Calculated properties

Crystal, Symmetry, System, Functional, Result
CdZnSSe, Pm, "(010) surface, 6.0 Å film", HSE06, electron affinity χ 3.48 eV
Ca3SO5, "Imm2, no. 44", -, PBEsol, mean atomic volume 14.0 Å^3/atom